Calculated properties

## TaMnSe5 in No. 11, spin-paired calculation
rVV10 results
D(E) averaged from about 0.4 eV below to about 0.4 eV above EF: 0.547 states/eV per atom
total energy relative to the ferromagnetically initialized calculation: 415.9 meV per Mn atom

## BeZnSi2P4 in Ama2
DFT (r2SCAN) results
volumetric mass density: 2.957 g/cm^3
mean NN distance: 2.202 Å
a: 7.393 Å
lattice constant b: 7.395 Å
c-axis lattice parameter: 10.45 Å

## TlF in No. 63
r2SCAN+rVV10 results
volumetric mass density: 8.566 g/cm^3
mean NN distance: 2.436 Å
a: 3.614 Å
lattice constant b: 12.96 Å
c-axis lattice parameter: 3.699 Å
smallest separation between any thallium atom and another atom: 2.436 Å
experiment: TlF (Pbcm): density = 8.2 g/cm³

## PbGeBr4 in No. 5
SCAN+rVV10 results
cell volume per atom: 32.4 Å³ per atom